PBE run on orthorhombic PdSi, (100) surface plane, 11.1 Å slab finished: surface energy σ = 1.49 J m-2